At the DFT (PBEsol) level, AlB4N5 (space group I-4m2, #119) (remark: without LO-TO splitting) shows a highest zone-center phonon frequency of 1189 cm⁻¹.

According to r2SCAN meta-GGA, YPt3Ga4 (space group P4/mmm) has a density of 10.90 g/cm³, a mean distance to the nearest neighbour of 2.620 Å, a lattice constant a of 4.045 Å, a lattice constant c of 8.871 Å and a mean distance from the Pt site to its first shell of neighbours of 2.562 Å.

At the r²SCAN+D3(BJ) level, CdFr2H4 (space group I4/mmm, #139) ([001], [110] shear strain component = +3.6%) shows an energy relative to the unstrained cell of 0.568 meV/atom and a shear stress of 0.249 GPa.

According to PET-OMat-S (machine-learned potential), LuNi4Sb4Y3 (space group P-43m, #215) has a bulk modulus of 93 GPa.